We ran SevenNet-0 (machine-learned potential) on ordered ZnSn0.5Ge0.5O3 [R3] (+1% axial strain in the [0001] direction) and found that its energy relative to the unstrained cell is 0.542 meV/atom and its uniaxial stress, positive in tension is 1.560 GPa.
When MgZnO2 [P3m1] is calculated with DFT-LDA, the calculated band gap is 1.66 eV. In the lab, Mg0.5Zn0.5O (alloy) shows a band gap of 4.5 eV (film).
We ran B3LYP on anatase TiO2 and found that its calculated smallest direct gap is 4.139 eV. As measured, it has a smallest direct gap of 3.5 eV (anatase).
When a two-dimensional structure of Ti3S4Se2 (same cell size and shape as Zr3S4Se2) is calculated with DFT (PBEsol), the electron affinity is 5.59 eV.
When W2SSe3 [P3m1] (-1.5% uniaxial strain along [1-100], other dimensions held) is calculated with GFN1-xTB (tight binding) (remark: doubtful), the electron effective mass is 0.57 m_e.
We ran DFT (PBE) on Nb2IrCo [P4/mmm] and found that its formation energy is -0.30 eV/atom.
When ordered CdS0.625Se0.375 [P3m1] is calculated with TPSS (remark: doubtful: it includes the strain energy of another functional's geometry), the formation energy is -0.59 eV/atom.
We ran DFT (PBE) on TiCoPtCu [Pmmm] (on the lattice of TiCoPtAl) and found that its magnetic moment is 0.00 μB/atom.
When BaSnTi2O6 [Pmm2] is calculated with AM05 (remark: doubtful: it includes the strain energy of another functional's geometry), the formation energy is -2.68 eV/atom.
When InGaAlP3 [Cm] (-3% axial strain in the [010] direction) is calculated with DFT (PBE), the volume is 22.2 Å³/atom.
When wurtzite GaN [P63mc] ((0001) in-plane biaxial strain of +1.5%) is calculated with DFT (PBE), the strain normal to the (0001) plane is -0.655 %.
When CoNi3Si8 [Cmmm] (+3% biaxial strain in the (001) plane) is calculated with DFT (PBE), the longest distance from Co to its first shell of neighbours is 2.358 Å and the strain normal to the (001) plane is -2.163 %.